DFT results

Calculations on an O atom (bonded to 3 In and 1 Zn; 3.91 Å from the defect) at an O vacancy (charge 0; the missing O was bonded to 3 In and 1 Zn; nearest metals In at 1.7 Å, In at 2.1 Å, Zn at 2.4 Å, In at 2.7 Å and Zn at 3.1 Å) in amorphous oxide with a metal composition of In:Ga:Zn = 4:2:3 with r²SCAN (remark: not checked against measurements; a learned potential made the glass; it may ionize in a larger cell; with the core hole its sign may differ) yield an O 1s XPS binding energy shift (initial-state approximation) referenced to the mean of all O sites in the defect-free film of 0.20 eV and an initial-state ΔBE(O 1s) vs. the same atom without the defect of 0.13 eV.
Calculations on the reaction [C4H7O]* + Mo(NtBu)2(NMe2)2 → NMe2* + [C4H7O]Mo(NtBu)2(NMe2)* (Mo(NtBu)2(NMe2)2 = bis(tert-butylimido)bis(dimethylamido)molybdenum) at a full inhibitor layer of butanal (bound by butanal → C4H7O* + ½ H2; 5.9 per nm²) on clean Mo(110) (A = 1.54 nm² per cell) with optB88-vdW//r2SCAN+rVV10 (remark: not checked against measurements; a structure isn't fully relaxed; from a constrained structure, not a true saddle) yield an apparent activation energy relative to the separated reactants of 4.99 eV and a reaction barrier from the adsorbed state of 5.93 eV.
With DD-RSH-CAM, we obtain for the Ta_Pb defect in tetragonal PbTiO3 in #99 (remark: spin-orbit coupling matters here, and is left out; less sure for a partly filled d or f shell) a (3+/2+) triple donor level above the valence band of 2.68 eV and a (3+/2+) triple donor level below the conduction band of 1.20 eV.
With r2SCAN with HSE06 band edges, we obtain for the Er_Al defect in ordered Ga0.25Al0.75P in #215 (atomically ordered alloy) a sole stable charge state of 0.00 e.
Calculations on CH3Cl on Si-terminated h-MoSi2(10-11) with optB88-vdW//rev-vdW-DF2 (remark: the same calculation in rev-vdW-DF2 missed its lab check on binding energies) yield a ΔG of adsorption at 200 °C and a pressure of 10 Pa, harmonic adsorbate model of 0.61 eV, a ΔG of adsorption at 300 °C and a pressure of 10 Pa, harmonic adsorbate model of 0.81 eV and a ΔG of adsorption at 400 °C and a pressure of 10 Pa, harmonic adsorbate model of 1.01 eV.
With ωB97X-D3(BJ), we obtain for the transition state for gas-phase ligand exchange between Sn(CH3)4 and AlH3 to give SnH(CH3)3 and AlH2(CH3) (S = 0 pathway) a distance between the Al and C atoms of the bond being made of 2.07 Å and a MBO of the forming Al–C bond of 0.71.
Calculations on monoclinic HfO2, space group P21/c, doped with magnesium (3.12% of cation sites) and containing 1.56% compensating oxygen vacancies (epitaxially strained to the (001) plane of the polar phase at -1% biaxial strain, in its own lowest-energy orientation, single Hf31MgO63 SQS) with HSE06 on r2SCAN+rVV10 geometries (remark: not checked against measurements) yield a film energy relative to the polar orthorhombic phase (Pca2_1) film of -54.8 meV per formula unit.
Calculations on Al in #225 ((111)[11-2] shear at a constant hydrostatic pressure of 8 GPa, other stress components relaxed, stress and strain relative to the hydrostatic state) with r²SCAN (remark: past the first instability in r2SCAN) yield an enthalpy change on shearing to 17.5% strain at constant pressure of 56.6 meV/atom, an enthalpy change on shearing to 21% strain at constant pressure of 73.4 meV/atom and an enthalpy change on shearing to 24.5% strain at constant pressure of 88.9 meV/atom.
With HISS, we obtain for Cr on Si's site in β-Si3N4 in P63/m (net spin 2 μB at charge 0 and 3 μB at charge -1) a mass-weighted atomic displacement between the relaxed 0 and -1 charge states of 1.21 amu^½ Å and a maximum atomic displacement between charge states 0 and -1 of 0.13 Å.
With PW6B95-D3(BJ)//ωB97X-D3(BJ), we obtain for an intermediate in the gas-phase ligand-exchange reaction Rh(CH2CHCH2)3 + AlCl3 → Rh(CH2CHCH2)2Cl + Al(CH2CHCH2)Cl2 (singlet state, after bond formation but before bond cleavage) (remark: not checked against measurements) an enthalpy at 298 K with respect to the infinitely separated reactants of -100.9 kJ mol⁻¹.
With PBEsol ΔSCF on r2SCAN+rVV10 geometries, we obtain for a C atom (in C6H18N3Sn; bonded to 3 H and N; one of 6 alike) of reacted Sn(NMe2)4 (split into C6H18N3Sn (on Ru) and C2H6N (on Ru)) on bare Ru(0001) (coverage 0.99 per nm²) (remark: not checked against measurements; other products may be lower) a Fermi-referenced carbon 1s binding energy plus the adsorbate-free surface's work function, minus the 1s binding energy of carbon bonded to 3 H and N in gaseous Sn(NMe2)4 of -0.55 eV.
With HSE06 (partly with r2SCAN force constants) + T-matrix and Boltzmann transport, we obtain for interstitial Mg in α-Al2O3 in R-3c (charge +2, no free-carrier scattering, 1e20 defects/cm³, averaged over directions) (remark: the same calculation in r2SCAN missed its lab check on dopants that give free carriers; the defect's scattering is probably a little low) a phonon thermal conductivity at 200 K of 53.6 W m⁻¹ K⁻¹, a phonon thermal conductivity at 400 K of 22.2 W m⁻¹ K⁻¹ and a phonon thermal conductivity at 600 K of 14.8 W m⁻¹ K⁻¹.